Crystal & Symmetry & System & Theory & Remark & Substitution energy E$_{sub}$ [eV] \\
\hline
Sc$_4$ZrRh$_5$ & P4/mmm & substitutional hafnium on the zirconium site, 1 in 4 & MACE-MPA-0 (machine-learned potential) & - & -0.28 \\
YRh$_2$Sn & P4/mmm & substitutional lead on the tin site, 1 in 8 & DFT-HSE06 & - & 0.78 \\
Sc$_3$In$_3$Ga$_2$N$_8$ & P2/m & substitutional tin on the gallium site (site 2 of 2), 1 in 4 & DFT (LDA) & doubtful: it includes the strain energy of another functional's geometry & 1.33 \\
CdHgSTe & I2$_1$2$_1$2$_1$ & substitutional bismuth on the mercury site, 1 in 8 & r²SCAN+SOC & doubtful: it includes the strain energy of another functional's geometry & 1.18 \\
Ru$_3$Co$_5$Si$_8$ & R3 & substitutional gallium on the cobalt site (next to 7 Si), 1 in 10 & PET-OMat-S (machine-learned potential) & - & 2.07 \\
AcAuAsH & P3m1 & Pb substituting for Au, 1 in 8 & DFT-HSE06 & doubtful: it includes the strain energy of another functional's geometry & 3.00 \\
Au$_9$AgIn$_2$ & P4/mmm & substitutional palladium on the gold site (site 2 of 4), 1 in 18 & DFT-r2SCAN & doubtful & -0.81 \\
NbMo$_3$Se$_4$Te$_4$ & P3m1 & substitutional chromium on the molybdenum site (next to 6 Se), 1 in 9 & r²SCAN+rVV10 & doubtful: the cells may be in different spin or electronic states, so their differences needn't come from the stated change & 0.74 \\
L12 TiIr$_3$ & - & substitutional chromium on the titanium site, 1 in 8 & DFT-HSE06 & - & 3.53 \\
Pd$_9$Sn$_2$Bi & P4/mmm & substitutional aluminum on the tin site, 1 in 4 & AM05 & doubtful: it includes the strain energy of another functional's geometry & -0.46 \\
In$_4$AlP$_4$As & I$\bar{4}$m2 & substitutional zinc on the aluminum site, 1 in 5 & rev-vdW-DF2 & doubtful: it includes the strain energy of another functional's geometry & 1.33 \\
WC-type tantalum nitride & - & substitutional arsenic on the tantalum site, 1 in 18 & DFT-HSE06 & - & 5.79 \\
Ti3Nb2VN6 & Pmm2 & W substituting for Nb (site 1 of 2), 1 in 8 & PET-OMat-S (machine-learned potential) & - & 1.81 \\
rock-salt indium phosphide & Fm$\bar{3}$m & substitutional tin on the phosphorus site, 1 in 27 & GAM & doubtful & 0.11 \\
PbCd$_3$Se$_2$Te$_2$ & Cm & substitutional chlorine on the selenium site (4-fold site), 1 in 8 & N12 & doubtful: it includes the strain energy of another functional's geometry & 0.09 \\
β-diniobium carbide & - & substitutional chromium on the niobium site, 1 in 18 & DFT (LDA) & doubtful: it includes the strain energy of another functional's geometry & 1.14 \\